r²SCAN predicts that an O monovacancy adjacent to H at an interstitial site in quartz-type GeO2 (charge +1, C1 symmetry) has a length of the defect's H-O bond of 0.996 angstrom, a d(H···O) from the defect H to the closest acceptor it faces of 1.883 angstrom and a total magnetic moment (spin contribution) of 0 μ_B.

r²SCAN gives H at an interstitial site in tetragonal SrTiO3 (charge +1, C1 but nearly C2v symmetry) (remark: the perfect host has unstable modes in r2SCAN) a length of the defect's H-O bond of 0.968 angstrom, a d(H···O) from the defect H to the closest acceptor it faces of 2.031 angstrom and a total magnetic moment (spin contribution) of 0 μ_B.